Calculations on orthorhombic Lu3Si4 [Cmcm] with r2SCAN+rVV10 yield a crystal elongation from the Wulff construction of 1.04, a flatness of the equilibrium crystal habit of 1.051, a percentage of total facet area from the dominant form in the equilibrium morphology of 20 %, an average surface energy of the equilibrium crystal shape of 1.45 J m-2, an energy of formation of a 5 nm nanocrystal of -0.528 eV per atom and a Wadell sphericity of the Wulff polyhedron of 0.95. With r2SCAN meta-GGA, we obtain for tetragonal Mn13Si3 [P4mm] a crystal elongation from the Wulff construction of 1.02, a flatness of the equilibrium crystal habit of 1, an average surface energy of the equilibrium crystal shape of 1.718 J m-2, an energy of formation of a 5 nm nanocrystal of 0.019 eV per atom and a Wadell sphericity of the Wulff polyhedron of 0.94. Calculations on tetragonal Hf4CN [I4_1md] with r2SCAN meta-GGA yield a crystal elongation from the Wulff construction of 1.01, a flatness of the equilibrium crystal habit of 1, a percentage of total facet area from the dominant form in the equilibrium morphology of 53 %, an average surface energy of the equilibrium crystal shape of 2.324 J m-2, an energy of formation of a 5 nm nanocrystal of -0.750 eV per atom and a Wadell sphericity of the Wulff polyhedron of 0.94. With r2SCAN meta-GGA, we obtain for monoclinic SrNb2O6 a crystal elongation from the Wulff construction of 1.11, a flatness of the equilibrium crystal habit of 1.01, a percentage of total facet area from the dominant form in the equilibrium morphology of 45 %, an average surface energy of the equilibrium crystal shape of 0.944 J m-2, an energy of formation of a 5 nm nanocrystal of -3.029 eV per atom and a Wadell sphericity of the Wulff polyhedron of 0.92.